First-principles data

* the reaction CH3CH2OH* → CH3CH2O* + H* on Ir(111) precovered with 7.8 CO per nm², 1.03 nm² cell: rev-vdW-DF2 (remark: not checked against measurements; the layer rearranges into a higher form than its reference, and a lower one may exist) surface reaction energy ΔE, each adsorbate in its own cell 0.19 eV